Simulation summary

Formula & Symmetry & Method & Remark & Electron effective mass [m_e] \\
\hline
ordered Cs₀.₅Na₀.₅Cl & P4/nmm & GGA-PBEsol & - & 0.40 \\
KTlPdClBr₃ & Pm & r²SCAN & - & 0.83 \\
Ca₆ZrS₈ & Fm3̄m & GGA-PBEsol & - & 0.58 \\
Mg₂TaN₃ & C2/m & r²SCAN+D3(BJ)-ATM & - & 0.41 \\
NaCaYF₆ & P3 & r²SCAN & - & 0.61 \\
Sr₂ZrPbO₆ & Pm & LDA & - & 0.61 \\
RbNaCd2P2 & P4mm & r²SCAN & - & 0.11 \\
Cs₂Na₂HfTe₄ & C222 & GGA-PBEsol & doubtful & 1.19 \\
Lu₃GaSiGe₃O₁₄ & C2/m & r²SCAN & - & 0.39 \\
Zn6STe5 & C222 & r²SCAN+rVV10 & - & 0.13 \\
ZnReO₃ & R3̄ & HSE06 & - & 1.28 \\
SrIn₂PbCl₆ & R3 & vdW-DF & - & 1.28 \\
ZrP₂O₆F₂ & P3̄m1 & r²SCAN+D3(BJ) & doubtful & 1.13 \\
LiCdAlS3 & Cm & GGA-PBEsol & - & 0.27 \\
Sr₃CdS₄ & Pm3̄m & r²SCAN+D4+SOC & - & 0.11 \\
Cs₂Al₂Sb₂S & C2/m & LDA & - & 0.25 \\
HfSn₃S₇Se & R3m & r²SCAN & - & 0.42 \\
TlVF6 & R-3m & WC & - & 3.40 \\
CaBiSbF₈ & Cm & rVV10 & - & 1.92 \\
LuAlB₂O₆ & R3̄ & GGA-PBEsol & - & 1.33 \\
SrCa₂S₃ & P3̄m1 & optB88-vdW & - & 0.41 \\
CsRbCa2Bi2 & P4mm & r²SCAN & - & 0.19 \\
RbCs₄AuP₂ & R3̄m & GGA-PBEsol & - & 0.49 \\
AgAlSeS & Cc & mBEEF & - & 0.22 \\
ordered In₀.₅Al₀.₅P₀.₅Sb₀.₅ & Pmc2₁ & GGA-PBEsol & - & 0.10 \\
TaIrSi & F4̄3m & AK13 & - & 0.27 \\
ordered Cs₀.₅Rb₀.₅YSe₂ & P6̄m2 & GGA-PBEsol & - & 0.49 \\
BiSbS2Te & P2/m & rVV10 & - & 0.20 \\
Cs₂TeCl₄IBr & I4mm & r²SCAN & - & 0.53 \\
Sn2Pt2S6TeSe & Cm & vdW-DF2 & - & 0.45 \\
Lu₂Si₂O₇ (lutetium pyrosilicate) & Fd3̄m & r²SCAN+rVV10 & - & 1.21 \\
B₆NP₅ & P3m1 & r²SCAN-L & - & 0.36 \\